DFT results

1. Zr6CuSb2 in P-62m: r2SCAN meta-GGA density of states at the Fermi energy 0.77 per eV per atom
2. BiO$_2$ (bismuth oxide) in P4$_2$/mnm, tetragonal: r2SCAN meta-GGA density of states at the Fermi energy 0.35 per eV per atom
3. Y-Pd-Al compound Y$_4$PdAl$_{12}$ in Im-3m, cubic: r2SCAN meta-GGA density of states at the Fermi energy 0.25 per eV per atom
4. Y-Cu-Zn-Ga compound Y$_2$Cu$_3$ZnGa$_4$ in P-4m2, tetragonal: r2SCAN meta-GGA density of states at the Fermi energy 0.36 per eV per atom
5. LaCuH$_4$ (lanthanum copper hydride) in P2$_1$/m, monoclinic: r2SCAN meta-GGA density of states at the Fermi energy 0.045 per eV per atom
6. Sr-Ag-In compound SrAg$_2$In$_5$ in Immm, orthorhombic: r2SCAN meta-GGA density of states at the Fermi energy 0.31 per eV per atom
7. Y-Sc-Pt-Al compound YScPt$_4$Al$_2$ in P-6m2, hexagonal: r2SCAN meta-GGA density of states at the Fermi energy 0.49 per eV per atom
8. Ca-La-Au compound CaLaAu$_3$ in Cmcm, orthorhombic: r2SCAN meta-GGA density of states at the Fermi energy 0.66 per eV per atom
9. Mg-Pd-Ag compound Mg$_2$Pd$_3$Ag in P-3m1, trigonal: r2SCAN meta-GGA density of states at the Fermi energy 0.29 per eV per atom
10. Ba$_4$AgGe$_3$ (barium silver germanide) in Pmm2, orthorhombic: r2SCAN meta-GGA density of states at the Fermi energy 0.36 per eV per atom
11. Hf-Ir-Al compound HfIrAl$_2$ in Cmcm, orthorhombic: r2SCAN meta-GGA density of states at the Fermi energy 0.40 per eV per atom
12. Sc-Co-Al compound Sc$_{12}$Co$_6$Al in Im-3, cubic: r2SCAN meta-GGA density of states at the Fermi energy 0.68 per eV per atom
13. Hf3Pt12Sn in P4/mmm: r2SCAN meta-GGA density of states at the Fermi energy 0.13 per eV per atom
14. Ba-Rh-Au compound Ba$_6$RhAu$_2$ in P2$_1$/c, monoclinic: r2SCAN meta-GGA density of states at the Fermi energy 0.66 per eV per atom
15. Ni2AuAl in P4/mmm: r2SCAN meta-GGA density of states at the Fermi energy 0.50 per eV per atom
16. Sr$_2$Ir$_4$Sn$_3$Ge (strontium iridium tin germanide) in P-4m2, tetragonal: r2SCAN meta-GGA density of states at the Fermi energy 0.46 per eV per atom
17. La-Co-Ga compound LaCo$_3$Ga$_2$ in P6/mmm, hexagonal: r2SCAN meta-GGA density of states at the Fermi energy 0.52 per eV per atom
18. La$_8$P$_3$S$_5$ in R-3m, rhombohedral: r2SCAN+rVV10 density of states at the Fermi energy 0.33 per eV per atom
19. CuPd$_2$Te$_2$ (copper palladium telluride) in Ibam, orthorhombic: r2SCAN meta-GGA density of states at the Fermi energy 0.56 per eV per atom
20. Y$_2$Rh$_3$GaSi$_4$ (yttrium rhodium gallium silicide) in P-4m2, tetragonal: r2SCAN meta-GGA density of states at the Fermi energy 0.40 per eV per atom
21. Mn$_2$NiAuN (manganese nickel gold nitride) in P4/mmm, tetragonal: r2SCAN meta-GGA density of states at the Fermi energy 0.40 per eV per atom
22. Zr3Mn2In in P4/mmm: r2SCAN meta-GGA density of states at the Fermi energy 0.82 per eV per atom
23. NaTl3U2S6 in C2/m: r2SCAN+rVV10 density of states at the Fermi energy 0.33 per eV per atom
24. Cu-Au-Ga compound Cu$_2$Au$_5$Ga in I4/mmm, tetragonal: r2SCAN meta-GGA density of states at the Fermi energy 0.29 per eV per atom
25. ScIr$_3$Ge$_7$ (scandium iridium germanide) in R-3c, rhombohedral: r2SCAN meta-GGA density of states at the Fermi energy 0.080 per eV per atom
26. CaZn2Al6 in P4/mmm: r2SCAN meta-GGA density of states at the Fermi energy 0.40 per eV per atom
27. Zn-In-Sn compound ZnIn$_3$Sn in P2$_1$/c, monoclinic: r2SCAN meta-GGA density of states at the Fermi energy 0.40 per eV per atom
28. Cu-In compound CuIn$_5$ in P4/mmm, tetragonal: r2SCAN meta-GGA density of states at the Fermi energy 0.41 per eV per atom
29. Mn-Co-Sn compound MnCoSn in Pmmn, orthorhombic: r2SCAN meta-GGA density of states at the Fermi energy 0.37 per eV per atom
30. V-Cr-Ru compound V$_6$CrRu in Pm-3, cubic: r2SCAN meta-GGA density of states at the Fermi energy 0.85 per eV per atom
31. RuO2F2 in P41212: r2SCAN meta-GGA density of states at the Fermi energy 0.35 per eV per atom
32. Pd$_7$ZnSb$_2$ (palladium zinc antimonide) in I4/mmm, tetragonal: r2SCAN meta-GGA density of states at the Fermi energy 0.34 per eV per atom